Calculated properties

Calculations on the reaction Zn(acac)* + F* → ZnF(acac)(g) at the added Zn atom (originally bonded to 5 F) on (110) surface of ZnF2 with one extra ZnF2 unit (1.65 nm² cell) with HSE06-D3(BJ)//r²SCAN+rVV10 (remark: not checked against measurements) yield a desorption energy of the etch product of 2.56 eV.
With ωB97X-D3(BJ), we obtain for gaseous Hf(NH2)2(NMe2)⁻ (singlet, anion of: diamido(dimethylamido)hafnium) a Hirshfeld charge on the Hf atom of 0.07 e, a Hirshfeld charge on each amido ligand of -0.34 e and a Hirshfeld charge on the dimethylamido ligand of -0.38 e.
Calculations on the reaction Mo(cht)(CO)3 → Mo(cht)(CO)2* + CO (Mo(cht)(CO)3 = tricarbonyl(cycloheptatriene)molybdenum) on Si(100)-(2×1), with one H on each dimer atom (1.18 nm² cell) with optB88-vdW//r²SCAN+rVV10 (remark: not checked against measurements) yield a reaction energy (from the separated reactants to the adsorbed products) of 0.38 eV, a reaction energy (from the separated reactants to the separated products) of 0.54 eV and a desorption energy of the gaseous product of 0.16 eV.
With harmonic transition-state theory on rev-vdW-DF2, we obtain for AlH(CH3)2I* + ScI2* → AlH(CH3)I* + Sc(CH3)I2* on Al3Sc(111) (Al/Sc termination) (remark: this method missed its lab check on barriers; close to its periodic image, so may depend on the cell's size; only an estimate, as no saddle converged) a log10 of the forward rate constant in s⁻¹ (200 °C, per site at unit coverages) of 11.6, a log10 of the forward rate constant in s⁻¹ (300 °C, per site at unit coverages) of 11.9, a log10 of the forward rate constant in s⁻¹ (400 °C, per site at unit coverages) of 12.1 and a log10 of the backward rate constant in s⁻¹ (300 °C, per site at unit coverages) of 9.3.
With DD-PBE0, we obtain for one N atom replacing one O atom in a-InGaZnO4 cooled at a rate of 270 K ps⁻¹ (at an O site originally bonded to Ga at 1.87 Å, Zn at 2.03 Å, Zn at 2.05 Å, In at 2.26 Å) (remark: a learned potential made the glass; not checked against measurements, and a related check on crystals missed; a single hole may be bound too weakly; one site in one model) a transition level below conduction band (+1/0) of 1.02 eV, a transition level below conduction band (0/-1) of 2.06 eV, a transition level above valence band (+1/0) of 2.48 eV and a transition level above valence band (0/-1) of 1.44 eV.
Calculations on a tetragonal PbTiO3(001) thin film (space group P4mm) with platinum (001) top and bottom electrodes shorted together (17 cation planes thick, ending in PbO, fcc Pt strained to fit the film, single domain, with Ba in place of all the outermost cations at its top interface, polarized away from the top interface, planes counted from the interface that the polarization points away from) with r²SCAN+rVV10 (remark: not checked against measurements; an interface reacted) yield a density of states at the Fermi level in cation plane 7 of 3.8e-07 per eV per cation, a density of states at the Fermi level in cation plane 8 of 4e-07 per eV per cation, a density of states at the Fermi level in cation plane 9 of 4.2e-07 per eV per cation, a density of states at the Fermi level in cation plane 10 of 1.4e-06 per eV per cation, a density of states at the Fermi level in cation plane 11 of 4.5e-06 per eV per cation and a density of states at the Fermi level in cation plane 12 of 2.3e-05 per eV per cation.
With ωB97M-V without VV10//ωB97X-D3(BJ), we obtain for gaseous GeMe3(CH2Ph) (name: (benzyl)trimethylgermane) (remark: not checked against measurements) a mean static electronic polarizability of 22.4 Å³.
Calculations on W_i migration in TiC (titanium monocarbide) (Fm-3m, No. 225) with DFT-r2SCAN (remark: not checked against measurements; a lower, disordered structure isn't counted) yield a migration barrier (in all three dimensions) of 1.94 eV, a solution energy at the highest saddle (against bulk W) of 10.83 eV, an energy of the true interstitial above the lowest form, where it takes a host atom's site of 1.37 eV and a migration barrier as a true interstitial, never resting on a host atom's site of 1.53 eV.
With r²SCAN+rVV10, we obtain for OH adsorbed on hydroxylated hexagonal La2O3(0001), with 10.0 OH per nm² (coverage 0.83 per nm², intact) (remark: one of several forms of this termination; the surface is metastable, as it has a lower form) a deformation energy of the surface of 2.02 eV, a deformation energy of the adsorbate of 0.01 eV, an interaction energy of the deformed adsorbate and surface of -3.94 eV, a nonlocal dispersion term of the adsorption energy of -0.13 eV, a zero-point energy change on adsorption of 0.10 eV and a highest harmonic wavenumber of the adsorbate of 3865 cm-1.
Calculations on dissociative electron attachment to gas-phase CH2(SiH3)2 yielding H⁻ and SiH3CH2SiH2 (parent molecule: 1,3-disilapropane) with r²SCAN-D4//ωB97X-D3(BJ) (remark: not checked against measurements) yield a thermochemical threshold energy at 0 K of 3.02 eV.
Calculations on the reaction Al(hfac)2* + F* + Hhfac(g) → Al(hfac)3* + HF(g) at a top Al atom (originally bonded to 3 F and 3 O) on fluorinated α-Al2O3(0001), with 10.2 F per nm² (in a rebuilt form of the surface, 1.37 nm² cell) with HSE06-D3(BJ)//r²SCAN+rVV10 (remark: not checked against measurements; a state may be metastable; crowded by its periodic images; the starting site has a lower form; the surface has many rebuilt forms, and lower ones may exist) yield a reaction energy of the ligand's uptake of 0.85 eV.
Calculations on [Pt(C2H4NO2)(H2O)2]⁺(aq) (square planar, singlet, ligand bound by 1 amine N and 1 carboxyl O; ligand, in any protonation state: glycinate) with ωB97M-V/SMD//B3LYP-D4 with no outer waters yield a Wiberg bond order from Pt to the ligand's carboxyl O of 0.46, a Wiberg bond order from Pt to the ligand's amine N of 0.52, a lowest Wiberg bond order from Pt to water of 0.29 and a highest Wiberg bond order from Pt to water of 0.32.
Calculations on the electron-induced heterolytic dissociation Ni(CO)2(OH2) → Ni(CO)(OH2)⁻ + CO⁺ in the gas phase with PBE0-D3(BJ)//ωB97X-D3(BJ) (remark: not checked against measurements) yield a thermochemical threshold energy at 0 K of 14.93 eV.
Calculations on the reaction OH* + EtOH → OEt* + H2O (EtOH = ethanol) on a-SiO2 with a surface OH coverage of 4.1 per nm² (1.45 nm² cell, gas at 10 Pa) with transition-state theory on HSE06-D3(BJ)//r²SCAN+rVV10 (remark: r2SCAN+rVV10 missed its lab check on sticking probabilities; a higher saddle may lie on the way; one patch of a glass that a learned potential made; the saddle covers only part of the step; the slab has a lower form) yield a Arrhenius activation energy of the reaction from the adsorbed state (250 °C) of 1.35 eV, a log10 of the rate constant of the reaction from the adsorbed state in s⁻¹ (250 °C) of -1.6, a log10 of the reverse rate constant in s⁻¹ (250 °C) of 4.5 and a log10 of the reaction probability per collision (250 °C) of -9.8.
Calculations on cobalt-doped tetragonal Hf0.5Zr0.5O2 (space group P42/nmc) with Co on 6.25% of its cation sites and compensating vacancies on 3.12% of its O sites (stress-free, one quasi-random Hf15Zr15Co2O62 cell) with r²SCAN+rVV10 yield an effective coordination number of Co of 4.9, a mean bond length of Co of 2.068 Å, an effective coordination number of Hf of 6.5, a mean bond length of Hf of 2.129 Å, an effective coordination number of Zr of 6.9 and a mean bond length of Zr of 2.157 Å.
With transition-state theory on RPBE//r²SCAN+rVV10, we obtain for the reaction N2H4(g) → N2H3* + H* (dissociative adsorption; N2H3 goes to the Al rest atom and H to the Al adatom) at an adatom and the nearest rest atom (bare Al and bare Al) on clean Al-adatom AlN(0001)-(2×2) surface (1.00 nm² cell) (remark: r2SCAN+rVV10 missed its lab check on barriers) a log10 of the rate constant of crossing the barrier in s⁻¹ (from the adsorbed state, 1100 °C) of 11.4, a log10 of the rate constant of crossing the barrier in s⁻¹ (from the adsorbed state, 1350 °C) of 11.7 and a log10 of the rate constant of crossing the barrier in s⁻¹ (from the adsorbed state, 1600 °C) of 12.0.